When a surface Rh atom (bonded to 9 Rh, and to C and W of the adsorbate; level with the adsorbate-free surface's top heavy atom; one of 3 alike) beside the adsorbed product of the step W(CO)5* → W(CO)4* + CO* (earlier: W(CO)6 dissociates at its bond to CO) on clean Rh(111) (coverage 1.01 per nm²) is calculated with r²SCAN on r²SCAN+rVV10 geometries (remark: the product may have lower forms), the Bader charge of Rh (ground state) is -0.09 e, the Bader charge of Rh (with the core hole, counting its charge) is -0.20 e and the range of the initial-state Rh 3d5/2 shifts over the like atoms (highest less lowest) is 0.17 eV.